First-principles data

At the DFT (LDA) level, LiZn2AlSe4 (I-4) shows a calculated band gap Eg of 1.97 eV.